Computed values

Q: What does rev-vdW-DF2 give for adsorbed Si(CH3)2(CHCH2) on the Al/Cu-terminated (001) facet of the η2 phase of CuAl (lattice parameters a > c > b)?
A: The closest C(ads)–Al(surf) contact is 2.03 Å, the closest Si(ads)–Al(surf) contact is 2.49 Å, the C-C bond length of the adsorbed species is 1.54 Å and the longest intra-adsorbate C-Si bond length is 1.90 Å.

Q: What does rev-vdW-DF2 give for CH3C(CH3)NC(CH3)N on Al/Ni-terminated NiAl(110) with 12.8 preadsorbed Al atoms/nm² (simulation cell of 0.94 nm² in the surface plane)?
A: The closest C(ads)–Al(surf) contact is 2.12 Å, the closest N(ads)–Al(surf) contact is 1.93 Å, the r_max(C–C), adsorbate-internal bonds is 1.52 Å and the longest intra-adsorbate C-N bond length is 1.46 Å.

Task: estimate the rev-vdW-DF2 result for CH3C(CH3)NCCH3 adsorbate on Al/Cu-terminated θ-phase CuAl2(101).
Answer: closest C(ads)–Al(surf) contact 1.99 Å, closest C(ads)–Cu(surf) contact 2.08 Å, closest N(ads)–Al(surf) contact 2.01 Å, r_max(C–C), adsorbate-internal bonds 1.52 Å and longest intra-adsorbate C-N bond length 1.45 Å

Q: What does rev-vdW-DF2 give for cyclo[C(CH)CCCHCH] on the Al-terminated (110) surface of D0₂₃ ZrAl3?
A: The closest C(ads)–Al(surf) contact is 2.00 Å, the closest C(ads)–Zr(surf) contact is 2.30 Å, the longest intra-adsorbate C-H bond length is 1.10 Å and the r_max(C–C), adsorbate-internal bonds is 1.53 Å.

Task: estimate the rev-vdW-DF2 result for cyclo[CCHCHCHCH] adsorbed on Al-terminated RuAl(100) precovered with 3.7 I per nm² (simulation cell of 1.07 nm² in the surface plane).
Answer: closest C(ads)–Al(surf) contact 2.02 Å, r_max(C–C), adsorbate-internal bonds 1.45 Å and longest intra-adsorbate C-H bond length 1.10 Å